Simulation summary

r²SCAN+rVV10 predicts that B₂H₆ on unpassivated Cu₂O(111) (molecular adsorption, coverage 0.81 nm⁻²) (remark: at best metastable, as a reacted form is lower in r2SCAN+rVV10) has a shortest bond from adsorbate B to surface Cu of 2.18 Å, a shortest bond from adsorbate H to surface Cu of 1.60 Å and a largest change in B-H bond length on adsorption of 0.073 Å.